{"formula": "Mn3SiS2F6", "sg": "C2", "xc": "r2SCAN+U", "mean Bader basin volume (Mn) [Å³]": 12.5, "mean Bader basin volume (Si) [Å³]": 2.3, "mean Bader basin volume (S) [Å³]": 27.7, "mean Bader basin volume (F) [Å³]": 12.5}
{"formula": "Y2PtAl8", "sg": "P4/mmm", "xc": "r2SCAN", "mean Bader basin volume (Y) [Å³]": 15.6, "mean Bader basin volume (Pt) [Å³]": 39.6, "mean Bader basin volume (Al) [Å³]": 16.7}
{"formula": "yttrium sesquiselenide (Y2Se3)", "sg": "P21/m", "xc": "r2SCAN+rVV10", "mean Bader basin volume (Y) [Å³]": 15.4, "mean Bader basin volume (Se) [Å³]": 37.8}
{"formula": "SnGe2Te3", "sg": "Immm", "xc": "r2SCAN+rVV10", "mean Bader basin volume (Sn) [Å³]": 24.4, "mean Bader basin volume (Ge) [Å³]": 20.8, "mean Bader basin volume (Te) [Å³]": 34.1}